Calculated properties

GW (G0W0@PBEsol) gives tetragonal GeO₂ (initial symmetry Pnnm) a calculated band gap of 3.1 eV. When it is measured, the band gap is 4.68 eV (rutile).

GGA-PBE gives Ga6AsN5 in P31m (+1.6% biaxial strain in the (0001) plane) a volume of 14 Å³ per atom.

GGA-PBE gives rhombohedral TiSiC₂ in R3m, no. 160 (remark: doubtful) a mean electron mass of 0.86 electron masses.

DFT-LDA predicts that monoclinic bismuth vanadium sulfide BiVS₄ in P2/m, no. 10 (uniaxially strained by +0.75% along [010]) has a largest spin moment on one atom of 0.005 μB.

GGA-PBE predicts that trigonal intermetallic Fe₅Pt in P3̄m1, no. 164 has a net moment of 2.3 μB per atom.

r²SCAN+D3(BJ) predicts that trigonal In₃Ga₅Se₆S₂ in P3m1, no. 156 ((0001) biaxial strain, ε∥ = +2%, ε⊥ = 0) has a mean electron mass of 0.14 electron masses.

LAK gives trigonal molybdenum ruthenium platinum silicide Mo₃RuPt₂Si₃ in P3m1, no. 156 a calculated band gap of 0.0 eV.

r²SCAN gives IrCo2NiSi8 in C2/m a density of states within about 0.4 eV of the Fermi level of 0.254 states/eV per atom.